With r2SCAN+rVV10, we obtain for the band of the scissor of CH2 bonded to C and N (mixed with the scissor of CH2 bonded to two C; 3 modes per cell) at the reacting site after the step O-H* + SiMe3(NC4H8) → O-SiMe2(NC4H8)* + CH4 on (101)-oriented alpha-cristobalite SiO<sub>2</sub> with 4.9 Q3 Si-OH surface sites per nm² (1.6 nm² per periodic cell) (remark: the product may have lower forms) a share of the named motion in the band of 64 %.